Q: What does DFT (PBEsol) give for Mo1 N2 Ti1 (No. 123) (fixed ZrTiN₂ cell)?
A: The density of states within about 0.2 eV of the Fermi level is 0.703 states/eV per atom and the mean Fermi velocity is 4.778 10⁵ m/s.